Crystal & Space group & Case & Method & Computed largest gap near E$_F$ [eV] & Computed gap between the highest occupied and lowest unoccupied levels [eV] \\
\hline
SnGe9Si2 & P-4m2 & neutral F interstitial, 48-atom cell & HSE06 & 0.450 & 0.000 \\